Q: What does r2SCAN give for SrCa2H6 in Immm?
A: The closest Ca–H contact distance is 2.36 angstrom and the closest Sr–H contact distance is 2.46 angstrom.